When a single Mo adatom on Cu(111) under 1.5% of biaxial tension is calculated with transition-state theory on r2SCAN+rVV10 (remark: not checked against measurements; only a scale, as the barrier is under 3 kT), the rate per path of hopping in the easiest direction (25 °C) is 4.9e+11 s⁻¹, the rate per path of hopping in the easiest direction (100 °C) is 5.9e+11 s⁻¹, the rate per path of hopping in the easiest direction (250 °C) is 7.3e+11 s⁻¹ and the rate per path of hopping in the easiest direction (400 °C) is 8.2e+11 s⁻¹. We ran transition-state theory on PBEsol on a single adatom of Ru on Mo(110) with one quarter of its top-layer sites taken by Co (remark: not checked against measurements; the added element's arrangement is assumed) and found that its rate per path of hopping in the easiest direction (25 °C) is 0.0017 s⁻¹, its rate per path of hopping in the easiest direction (100 °C) is 1.8 s⁻¹, its rate per path of hopping in the easiest direction (250 °C) is 5400 s⁻¹ and its rate per path of hopping in the easiest direction (400 °C) is 450000 s⁻¹. We ran transition-state theory on r2SCAN+rVV10 on an isolated Ru adatom on a monolayer of Ag grown pseudomorphically on Ru(0001) (remark: not checked against measurements; the added element's arrangement is assumed; only a scale, as the barrier is under 3 kT) and found that its rate per path of hopping in the easiest direction (25 °C) is 5.8e+11 s⁻¹, its rate per path of hopping in the easiest direction (100 °C) is 7e+11 s⁻¹, its rate per path of hopping in the easiest direction (250 °C) is 8.8e+11 s⁻¹ and its rate per path of hopping in the easiest direction (400 °C) is 9.9e+11 s⁻¹. When a single rhodium adatom on one pseudomorphic layer of Rh on Ir(111) is calculated with transition-state theory on r2SCAN+rVV10 (remark: not checked against measurements; the program warned about an electronic state; functionals disagree on its spin; the added element's arrangement is assumed), the rate per path of hopping in the easiest direction (25 °C) is 3.8e+09 s⁻¹, the rate per path of hopping in the easiest direction (100 °C) is 1.3e+10 s⁻¹ and the rate per path of hopping in the easiest direction (250 °C) is 5.8e+10 s⁻¹. When a single Cu adatom on one layer of pseudomorphic W on Ta(110) is calculated with transition-state theory on RPBE with r2SCAN+rVV10's prefactor (remark: not checked against measurements; the added element's arrangement is assumed), the rate per path of hopping in the easiest direction (25 °C) is 2.2e+07 s⁻¹, the rate per path of hopping in the easiest direction (100 °C) is 2.1e+08 s⁻¹, the rate per path of hopping in the easiest direction (250 °C) is 2.8e+09 s⁻¹ and the rate per path of hopping in the easiest direction (400 °C) is 1.2e+10 s⁻¹. We ran transition-state theory on RPBE on a single Mo adatom on Co(0001) under 3% of biaxial compression (remark: not checked against measurements) and found that its rate per path of hopping in the easiest direction (25 °C) is 9e+07 s⁻¹, its rate per path of hopping in the easiest direction (100 °C) is 7.3e+08 s⁻¹, its rate per path of hopping in the easiest direction (250 °C) is 8e+09 s⁻¹ and its rate per path of hopping in the easiest direction (400 °C) is 3e+10 s⁻¹. We ran transition-state theory on RPBE with r2SCAN+rVV10's prefactor on a single Ru adatom on W(110) with Pd in a quarter of its top layer (remark: not checked against measurements; the added element's arrangement is assumed) and found that its rate per path of hopping in the easiest direction (25 °C) is 2.9e-13 s⁻¹, its rate per path of hopping in the easiest direction (100 °C) is 3e-08 s⁻¹, its rate per path of hopping in the easiest direction (250 °C) is 0.015 s⁻¹ and its rate per path of hopping in the easiest direction (400 °C) is 21 s⁻¹.